First-principles data

Within PBEsol, monoclinic In6P4SbAs [Pm] is found to have a formation energy referenced to the Pm phases of In3P2As and In3P2Sb of 3.882 meV/atom.